According to r2SCAN with semicore states, an O atom (bonded to 1 In and 3 Zn at 1.90 to 2.27 Å) in low-density amorphous InGaZnO4 (4.75 g/cm³) (defect-free, melt-quenched sample 5) (remark: such values missed their lab check; a learned potential made the glass) has a quadrupole coupling C_Q of ¹⁷O of -1.26 MHz.